DFT (PBEsol) predicts that the AgCu8(10-11) surface (R-3) (11.3 Å film) has an E_surf of 1.91 J/m².

r2SCAN+SOC predicts that the TiTaSi(101) surface (P4/nmm) (9.6 Å film) (remark: doubtful: it includes the strain energy of another functional's geometry) has an E_surf of 2.85 J/m².

DFT (PBEsol) predicts that the V5W2Cr(100) surface (I4/mmm) (4.2 Å film) has an E_surf of 3.07 J/m².

DFT (PBEsol) predicts that the YGaN2(11-20) surface (P3m1) (7.0 Å film) has an E_surf of 0.88 J/m².

MACE-MPA-0 (machine-learned potential) gives the Sc4OsCl4(001) surface (C2/c) (12.1 Å film) an E_surf of 0.76 J/m².

r2SCAN+rVV10 predicts that the CaGaAl2(001) surface (Pnma) (11.3 Å film) (remark: doubtful: it includes the strain energy of another functional's geometry) has an E_surf of 1.06 J/m².

r2SCAN+SOC predicts that the (100) surface of BaPdSi3 (I4mm) (6.6 Å film) has an E_surf of 0.82 J/m².

PET-MAD-S 1.6+D3(BJ) (machine-learned potential) predicts that the (010) surface of K2Cd3SnP4 (Cm) (6.4 Å film) has an E_surf of 0.70 J/m².